First-principles data

## nickel monoaluminide (NiAl) (I4_1/amd, #141), V_Al⁰, 36-atom cell
GGA-PBEsol results
average DOS within approximately ±0.4 eV of the Fermi level: 0.384 states/eV per atom

## MgMn2F6 (R-3)
PBEsol+DMFT results
largest long-lived d-shell local moment in the paramagnetic state: 4.924 μ_B
max. d-shell μ_inst: 4.931 μ_B